Simulation summary

Within r²SCAN+rVV10, PtSSe in P63mc is found to have a volume of 20.6 Å³ per atom.
Within r2SCAN meta-GGA, Mo3TaC2N2 in R-3m is found to have a volume of 10.5 Å³ per atom.
Nb2CrFe3 in P63/mmc (+1.2% [0001] uniaxial strain) was studied in r2SCAN meta-GGA (remark: doubtful), where its volume equals 13.8 Å³ per atom.
Within DFT-LDA, SrNbNO2 in P4/mmm is found to have a volume of 12.9 Å³ per atom.